Simulation summary

| Formula | Space group | Method | Remark | Highest-frequency Γ mode without LO–TO splitting [1/cm] |
|---|---|---|---|---|
| trigonal RbLiHfF$_{6}$ (rubidium lithium hafnium fluoride) | P312 | PET-MAD-S 1.6 (machine-learned potential) | without LO-TO splitting | 576 |